PBEsol gives Mn2YO6 [#162] a density of states within about 0.2 eV of the Fermi level of 0.540 states/eV per atom, a spin polarisation near the Fermi level of 100 % and a largest spin moment on one atom of 2.373 μB.
r2SCAN gives La2AgO3H [#71] a density of states within about 0.2 eV of the Fermi level of 0.104 states/eV per atom.
r2SCAN gives Cu3ScO6 [#65] (-1.5% uniaxial strain along [010]) a density of states within about 0.2 eV of the Fermi level of 0.655 states/eV per atom, an energy relative to the unstrained cell of 1.957 meV/atom and a uniaxial stress, positive in tension of -3.877 GPa.
HSE06 gives Ga2ZnCu [#63] (-2% biaxial strain in the (010) plane) a density of states within about 0.2 eV of the Fermi level of 0.241 states/eV per atom, an energy relative to the unstrained cell of 5.413 meV/atom and a mean in-plane stress, positive in tension of -2.263 GPa.
PBEsol gives Zn6Sc2Ca [#191] (on the lattice of CaLa2Zn6) a density of states within about 0.2 eV of the Fermi level of 0.759 states/eV per atom.
OFR2 gives Sn3Au3AgIn2 [#156] (remark: doubtful) a density of states within about 0.2 eV of the Fermi level of 0.295 states/eV per atom.
MS-B86bl predicts that Pd2Al3 [P63/mmc] (at 6 GPa) has a density of states within about 0.2 eV of the Fermi level of 0.380 states/eV per atom.
TPSS gives Al5W2Ta [#123] a density of states within about 0.2 eV of the Fermi level of 0.678 states/eV per atom.